{"compound": "cubic TiNiCuAl", "space_group": "F-43m", "system": "under biaxial strain of +1% in the (001) plane", "method": "HSE12s", "DOS near E_F (about ±0.2 eV) [states/eV per atom]": 0.349, "average Fermi velocity [10⁵ m/s]": 4.462, "E(ε) − E(0) [meV/atom]": 1.272, "mean in-plane normal stress in the tension-positive convention [GPa]": 1.683}
{"compound": "trigonal VZr₂S₃Se₃", "space_group": "P3m1", "method": "r2SCAN+rVV10", "DOS near E_F (about ±0.2 eV) [states/eV per atom]": 0.233, "spin polarization near E_F [%]": 71.27, "largest single-site spin moment (m_max) [μB]": 1.391}
{"compound": "trigonal V₂O", "space_group": "P-3m1", "method": "LDA", "DOS near E_F (about ±0.2 eV) [states/eV per atom]": 0.685, "average Fermi velocity [10⁵ m/s]": 2.531}
{"compound": "Cu2In", "space_group": "Cmcm", "system": "+0.5% biaxial strain in the (001) plane", "method": "PBEsol+D3(BJ)", "DOS near E_F (about ±0.2 eV) [states/eV per atom]": 0.273, "E(ε) − E(0) [meV/atom]": 0.282, "mean in-plane normal stress in the tension-positive convention [GPa]": 0.694}
{"compound": "cubic BaSrZnAg", "space_group": "F-43m", "method": "WC", "DOS near E_F (about ±0.2 eV) [states/eV per atom]": 0.731, "average Fermi velocity [10⁵ m/s]": 4.835}
{"compound": "SrMgAg2In2", "space_group": "P-3m1", "system": "+4.5% shear strain between [1-100] and [0001]", "method": "HISS+SOC", "DOS near E_F (about ±0.2 eV) [states/eV per atom]": 0.354, "E(ε) − E(0) [meV/atom]": 2.647, "tangential stress [GPa]": 0.744}
{"compound": "monoclinic HfAu₄Ag", "space_group": "C2/m", "method": "LDA (VWN)", "remark": "doubtful: the cell's symmetry or starting geometry may have kept it from a lower structure", "DOS near E_F (about ±0.2 eV) [states/eV per atom]": 0.513}
{"compound": "tetragonal FeNi₃Al₄", "space_group": "P4/mmm", "system": "under biaxial strain of +2.4% in the (100) plane", "method": "r2SCAN", "DOS near E_F (about ±0.2 eV) [states/eV per atom]": 0.578, "E(ε) − E(0) [meV/atom]": 11.17, "mean in-plane normal stress in the tension-positive convention [GPa]": 6.101}
{"compound": "trigonal SnHf₃CGe₃", "space_group": "P3m1", "method": "PBEsol", "remark": "doubtful: it relaxed to a cell whose proportions differ from the given one's by over 8%", "DOS near E_F (about ±0.2 eV) [states/eV per atom]": 0.401}
{"compound": "orthorhombic Ge", "space_group": "Cmcm", "method": "MS-PBEl", "DOS near E_F (about ±0.2 eV) [states/eV per atom]": 0.442, "average Fermi velocity [10⁵ m/s]": 14.16}
{"compound": "orthorhombic NbRuIrMo", "space_group": "Pmmm", "method": "mBEEF", "DOS near E_F (about ±0.2 eV) [states/eV per atom]": 0.944, "average Fermi velocity [10⁵ m/s]": 5.446}
{"compound": "tetragonal Y₅Co₄Cu", "space_group": "P4/mmm", "system": "in the unit cell of Sc₅Co₄Cu", "method": "r2SCAN", "remark": "doubtful", "DOS near E_F (about ±0.2 eV) [states/eV per atom]": 0.518}
{"compound": "cubic NiAuTe", "space_group": "F-43m", "method": "HSE06", "DOS near E_F (about ±0.2 eV) [states/eV per atom]": 0.373, "average Fermi velocity [10⁵ m/s]": 8.483}
{"compound": "hexagonal Ru₂Si", "space_group": "P-62m", "method": "revTPSS", "DOS near E_F (about ±0.2 eV) [states/eV per atom]": 0.725}
{"compound": "tetragonal MgNi", "space_group": "P4/mmm", "method": "HSE03", "DOS near E_F (about ±0.2 eV) [states/eV per atom]": 0.287}
{"compound": "monoclinic Ca₂Li₃Ga", "space_group": "Cm", "method": "optB88-vdW", "DOS near E_F (about ±0.2 eV) [states/eV per atom]": 0.596}
{"compound": "tetragonal HfCu₆Ga", "space_group": "P4/mmm", "system": "in the unit cell of HfRh₆Ga", "method": "MS0", "DOS near E_F (about ±0.2 eV) [states/eV per atom]": 0.586}
{"compound": "orthorhombic HfTi₂Mo", "space_group": "Immm", "system": "in the unit cell of HfTi₂Cr", "method": "AM05", "DOS near E_F (about ±0.2 eV) [states/eV per atom]": 1.112, "average Fermi velocity [10⁵ m/s]": 3.163}
{"compound": "tetragonal V₃NbRu₂", "space_group": "P4/mmm", "method": "SG4", "DOS near E_F (about ±0.2 eV) [states/eV per atom]": 1.116}
{"compound": "RuCu", "space_group": "P4mm", "method": "PBEsol", "DOS near E_F (about ±0.2 eV) [states/eV per atom]": 0.937, "modulus of rigidity (Hill average) [GPa]": 94.75, "VRH-averaged elastic modulus E [GPa]": 249.9, "C11 [GPa]": 368.9, "C12 [GPa]": 146.2, "C13 [GPa]": 201.3}
{"compound": "L12 PtNi₃", "system": "under biaxial strain of -2% in the (110) plane", "method": "AM05", "DOS near E_F (about ±0.2 eV) [states/eV per atom]": 1.697, "average Fermi velocity [10⁵ m/s]": 2.456, "spin polarization near E_F [%]": -58.86, "largest single-site spin moment (m_max) [μB]": 0.635}
{"compound": "monoclinic VTaGe₄", "space_group": "C2/m", "method": "PBEsol", "DOS near E_F (about ±0.2 eV) [states/eV per atom]": 0.352, "modulus of rigidity (Hill average) [GPa]": 120.5, "VRH-averaged elastic modulus E [GPa]": 287.1, "Poisson's ratio ν_H in the Hill approximation": 0.191, "polycrystalline longitudinal elastic wave velocity v_l [km s⁻¹]": 5.744, "shear sound speed (polycrystalline) [km s⁻¹]": 3.550}
{"compound": "tetragonal NbSiP", "space_group": "P4/nmm", "method": "AM05", "DOS near E_F (about ±0.2 eV) [states/eV per atom]": 0.219}
{"compound": "hexagonal TiMoSe₄", "space_group": "P-6m2", "method": "rVV10", "DOS near E_F (about ±0.2 eV) [states/eV per atom]": 0.312}
{"compound": "rhombohedral BaIr₂Pd", "space_group": "R3m", "method": "LDA", "DOS near E_F (about ±0.2 eV) [states/eV per atom]": 1.090, "average Fermi velocity [10⁵ m/s]": 2.322}
{"compound": "tetragonal TaRh", "space_group": "P4/mmm", "system": "in the unit cell of TaPt", "method": "WC", "DOS near E_F (about ±0.2 eV) [states/eV per atom]": 0.858, "average Fermi velocity [10⁵ m/s]": 6.071}
{"compound": "cubic Ba₃Ca", "space_group": "Pm-3m", "method": "HSE06", "DOS near E_F (about ±0.2 eV) [states/eV per atom]": 1.135, "average Fermi velocity [10⁵ m/s]": 2.701}
{"compound": "RhCu5", "space_group": "Cmmm", "system": "+5.4% shear strain between [100] and [001]", "method": "PBEsol", "DOS near E_F (about ±0.2 eV) [states/eV per atom]": 0.480, "E(ε) − E(0) [meV/atom]": 9.929, "tangential stress [GPa]": 4.877}
{"compound": "orthorhombic TiTa₃Si₂", "space_group": "Fmm2", "system": "(001) biaxial strain, ε_∥ = +1.5%, ε_⊥ = 0", "method": "HSEsol", "DOS near E_F (about ±0.2 eV) [states/eV per atom]": 0.446, "E(ε) − E(0) [meV/atom]": 11.19, "mean in-plane normal stress in the tension-positive convention [GPa]": 7.442}
{"compound": "tetragonal ZnZrNi₂", "space_group": "P4/mmm", "method": "PBEsol", "DOS near E_F (about ±0.2 eV) [states/eV per atom]": 0.741, "average Fermi velocity [10⁵ m/s]": 3.437, "modulus of rigidity (Hill average) [GPa]": 29.69, "VRH-averaged elastic modulus E [GPa]": 83.59, "C11 [GPa]": 152.6, "C12 [GPa]": 141.0}
{"compound": "trigonal MgYSiGe₂", "space_group": "P3m1", "method": "PBEsol", "DOS near E_F (about ±0.2 eV) [states/eV per atom]": 0.331, "directionally averaged bare plasma frequency [eV]": 4.211, "free-carrier plasma energy in the ab plane [eV]": 5.083, "orientation-averaged ρλ product [10⁻¹⁶ Ω m²]": 20.82, "basal-plane ρλ [10⁻¹⁶ Ω m²]": 14.37}
{"compound": "tetragonal RhPt", "space_group": "P4/mmm", "method": "PBEsol", "DOS near E_F (about ±0.2 eV) [states/eV per atom]": 1.732, "directionally averaged bare plasma frequency [eV]": 9.241, "free-carrier plasma energy in the ab plane [eV]": 9.107, "Drude plasma energy ħω_p along the c axis [eV]": 9.503, "orientation-averaged ρλ product [10⁻¹⁶ Ω m²]": 3.214, "basal-plane ρλ [10⁻¹⁶ Ω m²]": 3.275}